DFT results

| Compound | Symmetry | System | Theory | Remark | Result |
|---|---|---|---|---|---|
| Cl₂Se₂Th | C2/m | - | r2SCAN+D3(BJ) | - | lattice constant a 6.944 Å; lattice constant b 13.35 Å; lattice constant c 6.831 Å; density 5.171 g/cm³; mean distance to the nearest neighbour 2.615 Å; β of the conventional cell 110.8 ° |
| Ge₅S₃SnTe₃ | P1 | - | PBEsol | - | lattice constant a 4.107 Å; lattice constant b 6.844 Å; lattice constant c 10.89 Å |
| O₂Sc | C2/m | - | HSE06 | - | lattice constant a 6.552 Å; lattice constant b 3.364 Å; lattice constant c 5.742 Å; density 4.060 g/cm³; mean distance to the nearest neighbour 1.882 Å; β of the conventional cell 95.73 ° |
| rocksaline MgMoN₂ | - | Cu_Mo, 1/8 substitution | r2SCAN | - | lattice constant a 2.925 Å; lattice constant c 10.47 Å; mean distance from the doped site to its 6 nearest neighbours 2.183 Å; change in volume per atom 0.576 % |
| Hf₂N₄TiZr | P4/mmm | Pb_Zr, 1/4 substitution | r2SCAN | - | lattice constant a 4.524 Å; lattice constant c 4.528 Å; mean distance from the doped site to its 6 nearest neighbours 2.358 Å; change in volume per atom 2.729 % |
| ordered PdAl₀.₉₃₇₅Ga₀.₀₆₂₅ | Fm-3m | - | r2SCAN | - | lattice constant a 12.21 Å |
| As₂FeZr₆ | P31m | Ga_As, 1/6 substitution | r2SCAN | - | lattice constant a 7.520 Å; lattice constant c 3.568 Å; mean distance from the doped site to its 9 nearest neighbours 2.907 Å; change in volume per atom 0.323 % |
| GaI₄K₂Na | P2/m | Se_I (next to 2 Ga, 3 K and 1 Na), with 6.25% selenium | r2SCAN | - | lattice constant a 8.261 Å; lattice constant b 4.796 Å; lattice constant c 8.335 Å; mean distance from the doped site to its 6 nearest neighbours 3.164 Å; change in volume per atom -2.032 % |
| kesterite Cu₂Se₄SnZn | I-4 | Ge_Sn, 1/4 substitution | r2SCAN | - | lattice constant a 5.678 Å; lattice constant c 11.31 Å; mean distance from the doped site to its 4 nearest neighbours 2.431 Å; change in volume per atom -1.432 % |
| Fe3Ge | Fm-3m | Al substituting for Fe (next to 8 Fe), 1 in 24 | r2SCAN | - | lattice constant a 5.773 Å; mean distance from the doped site to its 8 nearest neighbours 2.479 Å; change in volume per atom 1.089 % |
| Ag₃Al₂Sr | P6/mmm | Mg_Ag, 1/18 substitution | r2SCAN | - | lattice constant a 5.780 Å; lattice constant c 4.284 Å; mean distance from the doped site to its 8 nearest neighbours 2.859 Å; change in volume per atom 0.686 % |
| CuZn | R-3m | Hf_Zn, biaxial ε∥ = +1.5% on (111), doping level 1/16 | PBEsol | - | lattice constant a 4.182 Å; lattice constant c 5.070 Å; mean distance from the doped site to its 8 nearest neighbours 2.644 Å; change in volume per atom 1.297 % |
| SnPt3S4Se4 | P-3m1 | Cl substituting for Se (next to 3 Pt), 25% Cl | r2SCAN+D3(BJ) | - | lattice constant a 3.647 Å; lattice constant c 21.75 Å; mean distance from the doped site to its 3 nearest neighbours 2.650 Å; change in volume per atom -0.032 % |
| Fe3Pt2 | I4/mmm | - | r2SCAN | - | lattice constant a 2.767 Å; lattice constant c 17.77 Å; density 13.61 g/cm³; mean distance to the nearest neighbour 2.609 Å; shortest distance between two atoms 2.530 Å |
| TaW7 | P-4m2 | - | r2SCAN | - | lattice constant a 5.077 Å; lattice constant c 5.079 Å |
| wurtzite InSb | - | Cd_In, with 6.25% cadmium | r2SCAN | - | lattice constant a 4.617 Å; lattice constant c 7.604 Å; mean distance from the doped site to its 4 nearest neighbours 2.810 Å; change in volume per atom -0.497 % |
| Fe₃NiPt₂ | P4/mmm | - | r2SCAN | - | lattice constant a 2.685 Å; lattice constant c 10.87 Å; density 13.06 g/cm³; mean distance to the nearest neighbour 2.597 Å; shortest distance between two atoms 2.517 Å |
| Ge₅Se₂Sn₂Te₅ | Cm | I_Se (next to 6 Ge), 1/6 substitution | r2SCAN | - | lattice constant a 7.770 Å; lattice constant b 4.209 Å; lattice constant c 24.74 Å; mean distance from the doped site to its 6 nearest neighbours 3.192 Å; change in volume per atom 1.441 % |
| Cl₆Cs₂CuPd | I4/mmm | I_Cl (next to 1 Cu), 1/24 substitution | r2SCAN | - | lattice constant a 7.155 Å; lattice constant c 10.25 Å; mean distance from the doped site to its nearest neighbour 2.589 Å; change in volume per atom 2.321 % |
| GeMnSc | P4/nmm | - | PBEsol | - | lattice constant a 3.786 Å; lattice constant c 6.719 Å |
| SeSr₆Te₅ | C2/m | - | HSE06 | - | lattice constant a 8.119 Å; lattice constant b 14.06 Å; lattice constant c 8.116 Å; density 4.724 g/cm³; mean distance to the nearest neighbour 3.260 Å; β of the conventional cell 109.5 ° |
| AgTl2CrCl6 | C2/m | - | r2SCAN | - | lattice constant a 12.19 Å; lattice constant b 7.028 Å; lattice constant c 7.214 Å |
| HgZn3S3Te | Cm | Cd substituting for Hg, 1 in 4 | r2SCAN | - | lattice constant a 15.04 Å; lattice constant b 3.990 Å; lattice constant c 6.937 Å; mean distance from the doped site to its 4 nearest neighbours 2.608 Å; change in volume per atom -0.079 % |
| ordered Sc₂In₀.₅Al₀.₅ | - | thin (11-20)-oriented layer, ≈7-Å-thick layer | PBEsol | - | lattice constant a 6.153 Å; lattice constant b 8.523 Å; mean distance to the nearest neighbour 2.908 Å; height between the outermost atoms 5.158 Å |
| Nb4SnSe8 | F-43m | Ge substituting for Sn, 1 in 4 | r2SCAN | - | lattice constant a 10.62 Å; mean distance from the doped site to its 4 nearest neighbours 2.445 Å; change in volume per atom -0.730 % |
| orthorhombic S₂Si | - | Pt_Si, 1/16 substitution | HSE06+D3 | - | lattice constant a 5.526 Å; lattice constant b 10.09 Å; lattice constant c 5.619 Å; mean distance from the doped site to its 4 nearest neighbours 2.248 Å; change in volume per atom 0.609 % |
| Ag₂CoSc₆ | Amm2 | Y_Sc (site 2 of 4), 1/18 substitution | r2SCAN | doubtful: the cells may differ in a second way, such as a distortion that only some of them made, so their differences needn't come from the stated change | lattice constant a 3.604 Å; lattice constant b 13.21 Å; lattice constant c 8.037 Å; mean distance from the doped site to its 2 nearest neighbours 2.895 Å; change in volume per atom 1.776 % |
| wolframite-type MoNiO₄ | P2/c | N_O (next to 1 Mo and 2 Ni), 1/16 substitution | r2SCAN | not the ground state | lattice constant a 4.544 Å; lattice constant b 5.639 Å; lattice constant c 4.882 Å; mean distance from the doped site to its 3 nearest neighbours 1.890 Å; change in volume per atom -0.666 % |
| AuPSr | Immm | - | r2SCAN | - | lattice constant a 4.336 Å; lattice constant b 7.533 Å; lattice constant c 8.517 Å |
| ClH₂LiO | Pmma | - | r2SCAN | - | lattice constant a 5.812 Å; lattice constant b 3.816 Å; lattice constant c 5.036 Å |
| AgAl₄Au₃La₂ | C222 | Sn_Al (site 2 of 3), 1/12 substitution | r2SCAN | - | lattice constant a 6.321 Å; lattice constant b 6.322 Å; lattice constant c 10.58 Å; mean distance from the doped site to its 4 nearest neighbours 2.739 Å; change in volume per atom 1.300 % |
| FeGe₂Nb | P4/nmm | Ti_Nb, 1/8 substitution | r2SCAN | - | lattice constant a 3.638 Å; lattice constant c 9.220 Å; mean distance from the doped site to its 12 nearest neighbours 2.846 Å; change in volume per atom -0.273 % |